Calculations on a neutral Te vacancy (site 3 of 4) in Hf3Zr2S6Te4 in P1 (30-atom cell) with DFT (r2SCAN) yield a DOS within ~0.4 eV of EF of 0.384 states/eV per atom.

With r²SCAN+SOC, we obtain for neutral antisite Cu on the Au sublattice (Cu_{Au}) (next to 2 Cu and 6 Sn) in Au₂CuSn₃ in P312 (36 atoms per supercell) a DOS within ~0.4 eV of EF of 0.361 states/eV per atom.

With DFT (LDA), we obtain for Hf₄TaMo₃Nb₄ in I4mm a DOS within ~0.4 eV of EF of 1.268 states/eV per atom.

With HSE06+D3(BJ), we obtain for substitutional I on the Te site (I_{Te}) (next to 1 Sn, 1 Ti and 1 Zr) in Zr₂TiSnTe₈ in P2/m (substitution level 1/16) a DOS within ~0.4 eV of EF of 0.264 states/eV per atom.

Calculations on Y substituting for Ta in Ta in Im-3m (3.12% Y) with DFT (PBEsol) yield a DOS within ~0.4 eV of EF of 1.292 states/eV per atom.

With DFT (LDA), we obtain for Sn substituting for As in Sc10Sb3As3 in P-62m (1 in 6) a DOS within ~0.4 eV of EF of 0.845 states/eV per atom.

Calculations on Ta5Nb in R-3m with optB88-vdW yield a DOS within ~0.4 eV of EF of 1.023 states/eV per atom and a ΔH_mix from the Fd-3m end members Nb and Ta of -5.931 meV atom⁻¹.

Calculations on a neutral Pt-site vacancy (V_{Pt}) (next to 8 Al, 5 Pt and 1 Ru) in RuRhPt₂Al₄ in P4mm (32 atoms per supercell) with DFT (LDA) yield a DOS within ~0.4 eV of EF of 0.314 states/eV per atom.